{"compound": "MgCrV₂O₆", "space_group": "No. 146", "method": "DFT (r2SCAN)", "mean atomic volume [Å3/atom]": 9.8}